Relaxed structures from a DFT study of interstitial H near the interface of Hf0.5Zr0.5O2/SiO2 on Si(001)

They can include metastable forms and reference structures, such as a clean host or a free molecule. Learned potentials proposed many of the starting structures, and made any amorphous part.

A periodic cell (H5Hf17O130Si122Zr16, charge +1), relaxed in HSE06:
290
Lattice="10.8885 0 0 0 10.8885 0 1.0861 -0.355 38.0228" pbc="T T T"
O 2.864 2.714 0.155
O 8.329 8.101 0.218
Si 4.034 3.843 0.319
Si 9.466 9.259 0.297
Si 1.607 1.717 0.447
Si 2.009 7.043 0.415
Si 4.106 9.374 0.428
Si 7.214 6.963 0.529
Si 7.517 1.793 0.603
Si 9.184 3.566 0.633
Si 2.841 0.041 1.628
Si 0.249 8.144 1.568
Si 8.49 0.011 1.735
Si 5.679 2.776 1.675
Si 3.036 5.454 1.744
Si 8.322 5.378 1.819
Si 5.639 8.19 1.753
Si 0.112 2.758 1.866
Si 4.279 1.371 2.987
Si 9.795 6.79 3.012
Si 1.54 9.529 3.01
Si 1.565 4.153 3.082
Si 4.355 6.799 3.139
Si 7.038 9.567 3.056
Si 9.795 1.289 3.201
Si 6.934 4.1 3.17
Si 5.638 0.024 4.386
Si 2.936 2.735 4.377
Si 8.36 2.703 4.438
Si 0.224 5.487 4.447
Si 2.924 8.187 4.385
Si 8.412 8.164 4.371
Si 5.656 5.465 4.54
Si 0.269 10.835 4.497
Si 1.616 1.372 5.785
Si 6.991 1.363 5.774
Si 4.258 4.08 5.795
Si 9.741 4.09 5.769
Si 1.579 6.847 5.776
Si 7.068 6.836 5.803
Si 4.294 9.542 5.758
Si 9.744 9.498 5.788
Si 2.962 0.018 7.148
Si 8.374 0.001 7.098
Si 0.223 2.73 7.119
Si 5.645 2.73 7.123
Si 2.922 5.476 7.12
Si 0.216 8.162 7.149
Si 5.671 8.193 7.126
Si 8.403 5.45 7.152
Si 4.325 1.379 8.505
Si 9.724 1.367 8.458
Si 1.571 4.122 8.467
Si 7.004 4.086 8.476
Si 4.304 6.813 8.476
Si 9.756 6.812 8.516
Si 1.58 9.531 8.48
Si 7.041 9.551 8.48
Si 5.709 0.026 9.84
Si 11.065 -0.018 9.8
Si 8.351 2.714 9.825
Si 2.968 2.795 9.802
Si 5.66 5.452 9.837
Si 2.962 8.187 9.835
Si 8.378 8.183 9.848
Si 11.112 5.451 9.855
Si 1.573 1.391 11.025
Si 4.326 4.112 11.24
Si 9.685 4.104 11.153
Si 1.595 6.827 11.189
Si 7 6.826 11.191
Si 4.377 9.535 11.169
Si 9.714 9.543 11.233
Si 7.033 1.364 11.256
Si 2.996 0.109 12.339
Si 11.06 2.668 12.364
Si 8.356 5.485 12.542
Si 11.116 8.182 12.54
Si 5.686 2.74 12.62
Si 2.978 5.522 12.569
Si 5.697 8.178 12.61
Si 8.334 -0.036 12.655
Si 1.52 4.05 13.641
Si 1.697 9.624 13.659
Si 4.286 1.327 13.889
Si 9.79 1.345 13.856
Si 9.74 6.84 13.914
Si 7.029 4.135 13.977
Si 4.273 6.904 14.025
Si 7.016 9.491 14.124
Si 0.569 0.202 15.05
Si 2.61 2.531 14.992
Si 10.944 5.188 15.02
Si 8.74 2.985 15.127
Si 3.303 8.786 15.129
Si 5.104 10.412 15.184
Si 5.878 5.754 15.294
Si 8.242 7.865 15.451
O 1.568 1.397 15.557
O 9.853 4.092 15.63
O 7.063 6.781 15.734
H 0.842 5.799 16.115
O 3.024 3.422 16.297
O 11.15 10.201 16.401
O 8.177 2.218 16.458
H 5.359 -0.063 16.594
O 2.504 8.671 16.592
O 5.218 5.346 16.73
O 8.869 8.101 16.972
Si 1.249 9.346 17.371
Si 2.581 3.435 17.843
Si 7.91 2.685 17.973
O 6.481 3.445 17.989
O 1.083 4.058 18.044
O 10.005 5.919 17.982
Si 5.349 4.585 18.131
O 11.258 8.204 18.09
Si 9.81 7.511 18.157
O 2.587 1.915 18.352
O 9.244 3.485 18.461
O 1.821 10.296 18.539
O 3.837 4.172 18.587
Si 10.505 4.51 18.606
O 7.667 1.423 18.921
Si 1.977 0.799 19.307
O 5.952 5.501 19.336
O 9.187 7.776 19.666
O 11.427 1.384 19.842
O 6.791 10.093 19.982
O 10.71 4.716 20.197
Si 7.636 0.569 20.27
O 9.207 0.253 20.617
O 2.913 0.582 20.589
Si 6.35 5.167 20.866
Si 10.482 1.083 21.096
O 7.821 4.608 21.218
Hf 6.104 8.746 21.21
Si 9.334 7.991 21.261
O 5.25 4.141 21.512
O 7.113 1.333 21.584
O 6.287 6.642 21.555
O 3.321 5.868 21.714
Zr 9.764 4.502 21.839
O 10.373 9.053 21.768
O 10.067 2.416 22.004
O 4.226 8.364 21.97
O 7.921 8.434 21.983
O 9.49 6.6 22.136
O 2.72 3.301 22.172
Si 3.857 4.435 22.245
O 1.649 7.85 22.172
O 11.369 0.42 22.308
Hf 2.84 1.158 22.448
Si 3.092 7.29 22.416
O 5.921 10.017 22.672
O 4.646 1.453 23.011
O 11.293 4.81 23.225
Zr 0.786 9.333 23.199
Zr 7.618 6.645 23.326
Hf 6.476 0.963 23.421
O 2.718 10.142 23.387
O 1.628 1.917 23.937
O 3.852 4.635 23.905
O 6.437 5.089 23.9
Hf 10.44 1.668 24.046
O 8.852 4.908 23.96
O 3.389 7.287 24.085
Zr 4.561 9.256 24.06
O 8.387 1.998 24.18
O 5.942 7.665 24.184
Hf 1.879 3.914 24.287
O 11.486 7.919 24.705
O 10.659 -0.163 24.786
Zr 10.429 6.077 24.767
O 8.735 7.445 24.823
H 2.712 1.113 25.046
O 6.086 2.153 25.106
Zr 7.461 3.695 25.05
Hf 5.044 6.033 25.083
O 6.058 10.418 25.065
O 10.977 3.156 25.379
O 3.533 0.798 25.469
O 1.403 5.598 25.497
O 3.653 8.97 25.992
O 2.68 3.206 26.079
O 5.539 4.288 26.143
Hf 2.147 7.436 26.056
Zr 4.528 2.497 26.367
O 6.731 6.326 26.436
O 3.748 6.233 26.619
O 8.606 9.707 26.597
O 9.808 6.025 26.667
Hf 8.335 7.543 26.845
Zr 6.741 10.5 26.919
Hf 10.492 10.484 26.854
O 1.444 0.824 27.023
O 7.914 3.686 26.984
O 1.236 9.166 26.991
O 9.934 1.501 27.129
Zr 2.993 10.49 27.129
Hf 0.897 2.765 27.276
O 4.843 0.7 27.527
O 6.486 8.729 27.724
Zr 6.488 4.901 27.98
O 1.823 6.93 28.124
O 7.323 1.082 28.195
O 9.917 7.903 28.197
O 4.988 3.286 28.309
O 10.362 3.933 28.296
Hf 8.848 2.508 28.477
O 2.26 3.801 28.46
Zr 3.223 5.582 28.59
O 8.018 6.12 28.633
Hf 9.947 5.866 28.887
O 10.577 10.36 28.948
O 5.166 6.295 28.975
O 2.763 9.677 29.045
Zr 11.637 8.539 29.111
Zr 5.695 1.682 29.401
O 0.916 1.895 29.491
O 7.267 3.422 29.525
Hf 5.768 8.222 29.564
O 5.466 10.418 29.856
O 3.747 1.446 29.979
O 11.082 6.92 30.242
Hf 2.387 2.946 30.334
O 9.233 1.861 30.357
O 2.954 5.092 30.48
O 7.375 8.115 30.536
Zr 10.867 0.502 30.698
Hf 3.619 10.334 30.685
O 9.553 4.66 30.85
O 4.402 8.426 31.022
O 11.719 9.366 31.011
O 5.835 2.488 31.377
Zr 7.92 3.254 31.534
O 1.979 0.832 31.712
O 1.068 3.693 31.744
Si 10.588 4.493 32.071
Si 7.724 8.385 32.093
O 3.5 3.354 32.187
O 7.068 4.949 32.194
O 9.182 7.826 32.342
Hf 11.169 7.852 32.29
O 9.889 0.145 32.413
O 2.404 7.204 32.396
O 7.5 9.947 32.401
Zr 2.521 5.175 32.603
O 7.799 1.701 32.726
Si 4.826 2.581 32.655
O 11.239 5.8 32.739
O 3.218 9.823 32.811
O 6.511 7.602 32.928
Si 8.41 0.25 33.047
O 4.265 1.091 33.005
Si 2.749 0.462 33.12
O 4.744 5.951 33.093
Hf 4.065 7.936 33.124
O 9.78 3.58 33.173
Si 6.389 5.941 33.242
O 5.432 3.306 33.973
O 11.191 8.718 34.058
O 1.923 0.765 34.428
O 2.443 5.218 34.542
O 7.206 5.817 34.636
O 8.233 0.063 34.657
Si 9.994 3.424 34.844
O 3.413 7.621 34.955
O 11.517 2.869 35.176
O 8.794 2.492 35.34
O 3.484 2.525 35.429
O 9.646 4.897 35.387
O 9.266 7.452 35.355
Si 5.108 2.789 35.508
Si 10.751 8.14 35.494
O 6.199 1.57 35.636
Si 1.958 1.938 35.565
Si 8.502 6.046 35.604
Si 2.438 6.461 35.585
Si 7.808 1.241 35.682
O 11.821 6.981 35.842
O 5.435 3.805 36.732
O 10.81 9.224 36.719
O 1.877 1.249 37.019
O 2.863 5.888 37.033
O 7.883 5.983 37.094
O 8.167 0.794 37.173
H 5.831 9.583 37.231
H 10.733 3.622 37.314
O 4.107 7.885 37.983

A periodic cell (H5Hf17O130Si122Zr16, net moment 1 μB), relaxed in HSE06:
290
Lattice="10.8885 0 0 0 10.8885 0 1.0861 -0.355 38.0228" pbc="T T T"
O 2.862 2.729 0.181
O 8.324 8.117 0.246
Si 4.032 3.86 0.319
Si 9.464 9.272 0.296
Si 1.602 1.73 0.442
Si 2.006 7.053 0.399
Si 4.107 9.388 0.428
Si 7.208 6.975 0.529
Si 7.512 1.803 0.593
Si 9.18 3.577 0.631
Si 2.836 0.053 1.624
Si 0.247 8.151 1.559
Si 8.485 0.024 1.731
Si 5.677 2.787 1.67
Si 3.028 5.467 1.74
Si 8.315 5.386 1.818
Si 5.634 8.2 1.755
Si 0.105 2.765 1.865
Si 4.275 1.381 2.981
Si 9.791 6.798 3.005
Si 1.536 9.536 3.002
Si 1.56 4.162 3.076
Si 4.346 6.808 3.136
Si 7.034 9.577 3.052
Si 9.787 1.298 3.199
Si 6.929 4.107 3.168
Si 5.631 0.031 4.381
Si 2.929 2.742 4.37
Si 8.353 2.709 4.435
Si 0.216 5.493 4.441
Si 2.915 8.195 4.382
Si 8.406 8.17 4.364
Si 5.648 5.471 4.535
Si 0.262 10.839 4.489
Si 1.609 1.377 5.777
Si 6.983 1.368 5.769
Si 4.25 4.084 5.79
Si 9.734 4.095 5.764
Si 7.061 6.842 5.795
Si 1.571 6.852 5.77
Si 4.287 9.548 5.752
Si 9.738 9.503 5.781
Si 2.953 0.022 7.141
Si 8.366 0.003 7.09
Si 0.215 2.732 7.111
Si 5.636 2.733 7.117
Si 2.912 5.479 7.113
Si 8.394 5.453 7.145
Si 0.207 8.164 7.142
Si 5.663 8.196 7.118
Si 9.716 1.367 8.449
Si 4.316 1.382 8.498
Si 1.562 4.123 8.459
Si 6.995 4.088 8.469
Si 4.295 6.815 8.466
Si 9.746 6.814 8.509
Si 1.572 9.532 8.472
Si 7.032 9.552 8.472
Si 5.698 0.025 9.83
Si 11.056 -0.017 9.79
Si 8.341 2.713 9.816
Si 2.958 2.797 9.794
Si 11.1 5.449 9.847
Si 5.649 5.452 9.828
Si 2.952 8.185 9.826
Si 8.367 8.181 9.84
Si 1.563 1.391 11.015
Si 9.675 4.1 11.145
Si 7.02 1.363 11.245
Si 4.315 4.113 11.232
Si 1.585 6.822 11.179
Si 6.989 6.823 11.183
Si 4.367 9.532 11.158
Si 9.704 9.541 11.221
Si 2.986 0.106 12.325
Si 11.05 2.666 12.358
Si 8.34 5.476 12.532
Si 11.105 8.176 12.525
Si 8.322 -0.039 12.639
Si 5.674 2.739 12.611
Si 2.966 5.519 12.563
Si 5.683 8.173 12.601
Si 1.513 4.044 13.638
Si 1.687 9.619 13.639
Si 9.772 1.342 13.841
Si 4.274 1.324 13.876
Si 9.727 6.83 13.894
Si 7.011 4.132 13.974
Si 4.258 6.902 14.021
Si 7.007 9.486 14.106
Si 0.55 0.191 15.026
Si 2.598 2.519 14.991
Si 10.931 5.183 15.008
Si 8.72 2.974 15.121
Si 3.296 8.795 15.116
Si 5.1 10.413 15.166
Si 5.854 5.745 15.299
Si 8.228 7.855 15.425
O 1.551 1.381 15.534
O 9.839 4.081 15.6
O 7.044 6.777 15.709
H 0.833 5.799 16.094
O 3.017 3.385 16.304
O 8.158 2.208 16.447
O 11.121 10.18 16.362
H 5.356 -0.062 16.576
O 2.509 8.707 16.579
O 5.195 5.344 16.733
O 8.866 8.092 16.93
Si 1.224 9.344 17.349
Si 2.556 3.421 17.85
O 9.989 5.89 17.919
Si 7.897 2.685 17.968
O 6.47 3.449 17.964
O 1.07 4.073 18.014
O 11.262 8.157 18.017
Si 5.335 4.582 18.142
Si 9.808 7.479 18.11
O 2.494 1.911 18.373
O 9.238 3.477 18.43
O 1.737 10.303 18.526
O 3.825 4.143 18.582
Si 10.491 4.505 18.599
O 7.658 1.428 18.918
Si 1.857 0.799 19.323
O 5.929 5.5 19.335
O 9.196 7.735 19.604
O 11.288 1.355 19.836
O 6.69 10.162 20.002
O 10.701 4.717 20.179
Si 7.525 0.634 20.304
O 2.782 0.583 20.604
O 9.067 0.308 20.758
Si 6.358 5.221 20.876
Si 10.394 1.104 21.148
O 7.839 4.66 21.168
Si 9.393 7.977 21.194
Hf 6.121 8.796 21.28
O 5.284 4.182 21.546
O 6.27 6.702 21.535
O 6.927 1.456 21.551
O 10.446 9.069 21.597
O 3.397 5.944 21.76
Zr 9.757 4.55 21.852
O 7.992 8.416 21.9
O 10.025 2.456 22.043
O 4.222 8.53 22.024
O 9.562 6.628 22.125
O 2.864 3.268 22.248
O 1.664 7.858 22.199
O 11.31 0.444 22.331
Si 3.909 4.5 22.305
Hf 2.735 1.103 22.479
Si 3.133 7.376 22.469
O 6.256 9.946 22.814
O 4.548 0.754 23.065
O 11.302 4.804 23.221
Zr 0.696 9.302 23.204
Hf 6.545 0.984 23.443
Zr 7.629 6.783 23.361
O 2.525 10.138 23.455
O 6.421 5.227 23.85
O 1.586 1.956 23.945
O 8.836 4.946 23.944
O 3.853 4.709 23.954
Hf 10.414 1.709 24.106
O 3.417 7.349 24.109
Zr 4.525 9.578 24.051
O 8.331 2.008 24.212
O 5.978 7.786 24.197
Hf 1.885 3.955 24.301
O 5.846 2.428 24.696
O 11.472 7.925 24.728
O 10.619 -0.135 24.794
Zr 10.435 6.072 24.804
O 8.803 7.498 24.822
Zr 7.391 3.784 24.986
H 2.68 1.073 25.08
Hf 5.069 6.172 25.073
O 6.05 10.608 25.176
O 3.538 0.8 25.448
O 10.968 3.208 25.404
O 1.438 5.631 25.486
O 3.648 9.026 25.935
O 2.663 3.234 26.093
O 5.556 4.361 26.107
Hf 2.172 7.486 26.056
Zr 4.51 2.597 26.281
O 6.808 6.341 26.385
O 3.784 6.297 26.628
O 8.61 9.733 26.643
O 9.842 6.019 26.681
O 7.853 3.64 26.931
Hf 8.374 7.629 26.867
Hf 10.476 10.48 26.866
O 1.271 9.192 27.014
O 1.481 0.85 27.055
O 9.942 1.512 27.123
Zr 6.571 10.479 27.082
Zr 3.071 10.503 27.169
Hf 0.89 2.757 27.303
O 4.835 0.972 27.517
O 6.7 8.582 27.791
Zr 6.512 4.974 27.942
O 1.867 6.946 28.142
O 9.978 7.915 28.186
O 7.301 1.111 28.258
O 4.918 3.492 28.302
O 10.333 3.932 28.306
Hf 8.816 2.513 28.442
O 2.211 3.834 28.481
Zr 3.271 5.57 28.569
O 8.061 6.118 28.642
Hf 9.98 5.875 28.872
O 5.186 6.337 28.976
O 10.578 10.378 28.96
Zr 11.67 8.56 29.122
O 2.73 9.741 29.106
Zr 5.669 1.845 29.335
O 0.906 1.919 29.513
O 7.245 3.469 29.5
Hf 5.775 8.254 29.53
O 5.471 10.459 29.735
O 3.762 1.513 30.002
O 9.213 1.901 30.349
Hf 2.374 2.977 30.341
O 11.089 6.942 30.263
O 2.978 5.117 30.482
O 7.356 8.129 30.562
Zr 10.853 0.524 30.69
Hf 3.676 10.394 30.681
O 9.547 4.684 30.873
O 11.674 9.395 31.033
O 4.436 8.498 31.05
O 5.83 2.561 31.373
Zr 7.915 3.286 31.504
O 1.979 0.868 31.714
O 1.067 3.739 31.753
Si 10.583 4.526 32.088
Si 7.703 8.426 32.103
O 3.484 3.387 32.213
O 7.083 4.988 32.205
Hf 11.144 7.88 32.279
O 9.873 0.19 32.421
O 2.401 7.246 32.387
O 9.162 7.876 32.379
O 7.474 9.993 32.399
Si 4.825 2.627 32.648
Zr 2.516 5.22 32.578
O 7.783 1.753 32.738
O 11.229 5.833 32.763
O 3.227 9.865 32.824
Si 8.392 0.295 33.035
O 4.273 1.132 33.003
O 6.504 7.644 32.965
Si 2.753 0.5 33.111
O 4.744 5.985 33.089
Hf 4.066 7.977 33.103
O 9.794 3.601 33.197
Si 6.388 5.978 33.242
O 5.428 3.341 33.98
O 11.198 8.738 34.069
O 1.931 0.804 34.428
O 2.444 5.245 34.534
O 7.2 5.843 34.647
O 8.219 0.095 34.651
Si 9.996 3.449 34.852
O 3.416 7.654 34.956
O 11.518 2.897 35.208
O 8.802 2.516 35.37
O 9.643 4.916 35.413
O 9.27 7.47 35.38
O 3.486 2.555 35.457
Si 5.107 2.822 35.504
Si 10.759 8.155 35.492
Si 1.961 1.966 35.565
Si 8.498 6.067 35.604
Si 2.447 6.488 35.566
Si 7.806 1.268 35.676
O 6.198 1.605 35.653
O 11.831 7.007 35.868
O 5.431 3.83 36.743
O 10.804 9.241 36.728
O 1.879 1.264 37.021
O 2.875 5.904 37.021
O 7.875 6.003 37.1
O 8.157 0.802 37.172
H 5.839 9.595 37.236
H 10.741 3.645 37.324
O 4.106 7.901 37.994

A periodic cell (H5Hf17O130Si122Zr16, net moment 1 μB), relaxed in HSE06:
290
Lattice="10.8885 0 0 0 10.8885 0 1.0861 -0.355 38.0228" pbc="T T T"
O 2.861 2.735 0.18
O 8.324 8.124 0.238
Si 4.033 3.864 0.315
Si 9.465 9.277 0.287
Si 1.603 1.735 0.443
Si 2.009 7.06 0.394
Si 4.108 9.396 0.425
Si 7.21 6.98 0.524
Si 7.513 1.808 0.59
Si 9.181 3.583 0.627
Si 2.838 0.06 1.624
Si 0.249 8.159 1.554
Si 8.489 0.03 1.726
Si 5.679 2.794 1.668
Si 3.031 5.475 1.736
Si 5.636 8.207 1.75
Si 8.318 5.394 1.815
Si 0.106 2.774 1.863
Si 4.277 1.389 2.98
Si 9.793 6.807 3.002
Si 1.536 9.544 3
Si 7.037 9.586 3.048
Si 1.562 4.171 3.074
Si 4.348 6.817 3.132
Si 9.789 1.306 3.197
Si 6.931 4.116 3.165
Si 5.634 0.041 4.379
Si 8.355 2.719 4.433
Si 2.932 2.752 4.368
Si 0.219 5.503 4.438
Si 2.918 8.205 4.379
Si 8.408 8.18 4.362
Si 0.265 -0.039 4.487
Si 5.65 5.482 4.532
Si 1.611 1.388 5.775
Si 6.985 1.379 5.768
Si 4.252 4.096 5.788
Si 9.736 4.106 5.762
Si 1.573 6.863 5.769
Si 7.063 6.853 5.793
Si 9.74 9.514 5.78
Si 4.289 9.558 5.75
Si 2.955 0.034 7.139
Si 8.368 0.015 7.09
Si 0.217 2.745 7.11
Si 5.638 2.745 7.115
Si 2.915 5.492 7.113
Si 8.397 5.465 7.143
Si 0.21 8.177 7.141
Si 5.665 8.208 7.117
Si 9.718 1.381 8.449
Si 4.318 1.395 8.496
Si 1.564 4.136 8.459
Si 6.997 4.101 8.468
Si 4.297 6.828 8.467
Si 9.748 6.827 8.508
Si 1.574 9.546 8.471
Si 7.035 9.565 8.472
Si 5.702 0.04 9.83
Si 11.058 -0.004 9.791
Si 8.343 2.728 9.815
Si 2.96 2.81 9.794
Si 5.652 5.466 9.829
Si 11.103 5.464 9.846
Si 2.955 8.201 9.826
Si 8.37 8.195 9.841
Si 1.565 1.406 11.016
Si 9.675 4.118 11.144
Si 7.023 1.378 11.246
Si 4.318 4.126 11.232
Si 1.586 6.84 11.178
Si 6.992 6.838 11.184
Si 4.369 9.549 11.159
Si 9.705 9.556 11.223
Si 2.988 0.123 12.328
Si 11.049 2.682 12.355
Si 8.345 5.495 12.537
Si 11.107 8.193 12.528
Si 8.324 -0.023 12.644
Si 5.677 2.753 12.612
Si 2.968 5.536 12.559
Si 5.688 8.191 12.601
Si 1.509 4.064 13.63
Si 1.689 9.637 13.643
Si 9.777 1.358 13.845
Si 4.276 1.341 13.88
Si 9.731 6.852 13.903
Si 7.017 4.146 13.974
Si 4.263 6.918 14.015
Si 7.007 9.503 14.114
Si 0.557 0.211 15.033
Si 2.598 2.546 14.983
Si 10.933 5.2 15.011
Si 8.726 2.989 15.125
Si 3.291 8.8 15.118
Si 5.094 10.425 15.173
Si 5.862 5.765 15.29
Si 8.234 7.876 15.441
O 1.555 1.408 15.533
O 9.84 4.101 15.605
O 7.052 6.794 15.71
H 0.831 5.812 16.103
O 3.007 3.439 16.282
O 11.135 10.205 16.375
O 8.171 2.216 16.45
H 5.351 -0.049 16.582
O 2.491 8.686 16.573
O 5.197 5.369 16.722
O 8.861 8.112 16.953
Si 1.234 9.359 17.359
Si 2.564 3.449 17.834
O 6.472 3.465 17.941
Si 7.899 2.697 17.969
O 1.071 4.081 18.021
O 9.993 5.929 17.964
Si 5.34 4.599 18.125
Si 9.797 7.52 18.149
O 11.248 8.208 18.061
O 2.559 1.925 18.323
O 9.238 3.498 18.429
O 1.802 10.316 18.513
O 3.827 4.177 18.568
Si 10.494 4.524 18.607
O 7.641 1.447 18.922
Si 1.956 0.816 19.299
O 5.944 5.509 19.321
O 9.17 7.801 19.64
O 11.407 1.397 19.826
O 6.774 10.112 19.966
O 10.704 4.723 20.187
Si 7.622 0.581 20.273
O 9.199 0.26 20.587
O 2.902 0.595 20.563
Si 6.362 5.176 20.856
Si 10.468 1.089 21.09
O 7.826 4.578 21.151
Si 9.332 8.005 21.244
Hf 6.108 8.763 21.216
O 5.257 4.154 21.495
O 6.325 6.658 21.527
O 7.119 1.34 21.589
O 3.336 5.876 21.694
O 10.397 9.049 21.727
Zr 9.745 4.507 21.84
O 4.227 8.378 21.934
O 10.053 2.422 21.99
O 7.936 8.472 21.975
O 2.729 3.31 22.145
O 9.466 6.603 22.09
Si 3.865 4.443 22.236
O 1.655 7.848 22.164
O 11.355 0.421 22.29
Hf 2.832 1.165 22.434
Si 3.104 7.298 22.4
O 5.944 10.019 22.68
O 4.644 1.413 22.96
O 11.284 4.818 23.202
Zr 0.786 9.333 23.193
Zr 7.627 6.697 23.344
Hf 6.482 0.971 23.439
O 2.704 10.149 23.354
O 1.617 1.933 23.909
O 3.854 4.633 23.894
O 8.846 4.933 23.934
O 6.434 5.13 23.858
Hf 10.432 1.674 24.051
O 3.411 7.286 24.055
Zr 4.549 9.291 24.058
O 8.379 2.018 24.173
O 5.951 7.704 24.169
Hf 1.868 3.928 24.265
O 11.495 7.931 24.701
O 10.677 -0.154 24.777
Zr 10.433 6.086 24.77
O 8.775 7.477 24.8
H 2.703 1.089 25.047
O 6.03 2.238 25.01
Zr 7.446 3.727 25.028
Hf 5.051 6.063 25.059
O 6.018 10.457 25.084
O 3.546 0.801 25.438
O 10.969 3.165 25.364
O 1.418 5.609 25.464
O 3.619 8.954 25.933
O 2.651 3.233 26.064
O 5.554 4.327 26.116
Hf 2.145 7.442 26.068
Zr 4.501 2.567 26.327
O 6.78 6.333 26.38
O 3.762 6.242 26.602
O 8.616 9.723 26.596
O 9.844 6.022 26.657
Hf 8.362 7.617 26.847
Hf 10.475 10.471 26.852
O 7.899 3.68 26.964
O 1.259 9.173 27.005
Zr 6.582 10.487 26.997
O 1.486 0.836 27.051
O 9.946 1.501 27.122
Zr 3.064 10.485 27.134
Hf 0.894 2.749 27.271
O 4.812 0.918 27.535
O 6.703 8.61 27.774
Zr 6.511 4.965 27.948
O 1.852 6.916 28.134
O 7.295 1.111 28.219
O 9.97 7.91 28.169
O 4.933 3.459 28.317
O 10.35 3.924 28.293
Hf 8.826 2.499 28.449
O 2.233 3.801 28.466
Zr 3.271 5.551 28.57
O 8.059 6.119 28.63
Hf 9.979 5.869 28.85
O 5.18 6.34 28.958
O 10.576 10.365 28.951
Zr 11.664 8.553 29.108
O 2.745 9.719 29.074
Zr 5.678 1.801 29.349
O 0.903 1.904 29.515
O 7.253 3.45 29.508
Hf 5.778 8.267 29.516
O 5.47 10.455 29.772
O 3.76 1.496 30.007
O 11.079 6.938 30.248
Hf 2.374 2.959 30.335
O 9.213 1.878 30.351
O 2.966 5.105 30.474
O 7.352 8.126 30.554
Zr 10.854 0.51 30.686
Hf 3.654 10.375 30.673
O 9.55 4.666 30.863
O 4.426 8.48 31.034
O 11.695 9.384 31.019
O 5.834 2.54 31.377
Zr 7.916 3.275 31.506
O 1.979 0.856 31.717
O 1.069 3.724 31.754
Si 10.584 4.514 32.079
Si 7.704 8.416 32.096
O 3.489 3.38 32.204
O 7.082 4.976 32.202
Hf 11.147 7.869 32.268
O 9.878 0.17 32.419
O 2.401 7.232 32.379
O 9.164 7.866 32.364
O 7.476 9.981 32.402
Si 4.825 2.616 32.648
Zr 2.516 5.206 32.578
O 7.793 1.74 32.739
O 11.229 5.824 32.75
O 3.23 9.855 32.819
Si 8.397 0.282 33.037
O 4.271 1.127 33.017
O 6.504 7.632 32.954
Si 2.755 0.489 33.113
O 4.744 5.972 33.084
Hf 4.068 7.965 33.089
O 9.794 3.596 33.193
Si 6.388 5.967 33.237
O 5.428 3.337 33.977
O 11.199 8.728 34.056
O 1.932 0.792 34.43
O 2.441 5.24 34.532
O 7.202 5.837 34.642
O 8.224 0.087 34.654
Si 9.997 3.444 34.848
O 3.417 7.649 34.944
O 11.518 2.89 35.202
O 8.803 2.511 35.367
O 9.644 4.912 35.409
O 9.272 7.466 35.371
O 3.486 2.551 35.455
Si 5.108 2.817 35.501
Si 10.76 8.152 35.484
O 6.199 1.601 35.649
Si 1.961 1.96 35.563
Si 8.5 6.063 35.599
Si 2.448 6.487 35.561
Si 7.807 1.263 35.674
O 11.832 7.005 35.863
O 5.433 3.828 36.738
O 10.804 9.241 36.717
O 1.879 1.264 37.022
O 2.879 5.909 37.017
O 7.878 6.004 37.096
O 8.156 0.804 37.171
H 5.838 9.606 37.232
H 10.744 3.65 37.32
O 4.107 7.91 37.988
